DFT results

PBEsol+DMFT gives ordered W0.5Mo0.5STe [R3m, rhombohedral] a long-time d-shell moment in the paramagnet (maximum over sites) of 0.000 μB and a maximum instantaneous local moment of a d shell of 1.765 μB.
PBEsol+DMFT predicts that niobium tetratelluride (NbTe4) [P4/mcc, tetragonal] (biaxially strained by +0.75% in the (100) plane) has a long-time d-shell moment in the paramagnet (maximum over sites) of 0.101 μB, a maximum instantaneous local moment of a d shell of 1.744 μB and a m*/m_band of 1.062.
PBEsol+DMFT gives FeTi2Si2 [P4/mbm, tetragonal] (at the lattice parameters of FeTi2Ge2) a long-time d-shell moment in the paramagnet (maximum over sites) of 0.990 μB, a maximum instantaneous local moment of a d shell of 1.928 μB and a m*/m_band of 2.307.
PBEsol+DMFT predicts that MnFe [Cmmm, orthorhombic] (biaxially strained by -1.2% in the (010) plane) has a long-time d-shell moment in the paramagnet (maximum over sites) of 0.729 μB, a maximum instantaneous local moment of a d shell of 2.173 μB and a m*/m_band of 1.881.
PBEsol+DMFT gives Rh2CoPb [I4/mmm, tetragonal] a long-time d-shell moment in the paramagnet (maximum over sites) of 1.825 μB and a maximum instantaneous local moment of a d shell of 1.971 μB.
PBEsol+DMFT gives Y2NiAl4Si2 [I4/mmm] a long-time d-shell moment in the paramagnet (maximum over sites) of 0.000 μB, a maximum instantaneous local moment of a d shell of 0.948 μB and a m*/m_band of 1.012.
PBEsol+DMFT predicts that RhNi7 [Fm-3m] (-1.6% biaxial strain in the (001) plane) has a long-time d-shell moment in the paramagnet (maximum over sites) of 0.404 μB, a maximum instantaneous local moment of a d shell of 1.226 μB and a m*/m_band of 2.070.
PBEsol+DMFT gives ordered Mg0.5Zn0.5CuO2 [C2, monoclinic] a long-time d-shell moment in the paramagnet (maximum over sites) of 0.939 μB and a maximum instantaneous local moment of a d shell of 0.974 μB.
PBEsol+DMFT gives Sn2Cr3Te8 [C2/m, monoclinic] a long-time d-shell moment in the paramagnet (maximum over sites) of 3.320 μB and a maximum instantaneous local moment of a d shell of 3.551 μB.
PBEsol+DMFT predicts that Ni9AuSn2 [P4/mmm] has a long-time d-shell moment in the paramagnet (maximum over sites) of 0.290 μB, a maximum instantaneous local moment of a d shell of 1.020 μB and a m*/m_band of 1.829.
PBEsol+DMFT predicts that TiMn2Ga [P4/mmm] has a long-time d-shell moment in the paramagnet (maximum over sites) of 1.364 μB, a maximum instantaneous local moment of a d shell of 2.320 μB and a m*/m_band of 2.878.
PBEsol+DMFT gives MnAu5 [Pmmn, orthorhombic] (biaxially strained by -2.4% in the (100) plane) a long-time d-shell moment in the paramagnet (maximum over sites) of 3.901 μB and a maximum instantaneous local moment of a d shell of 3.981 μB.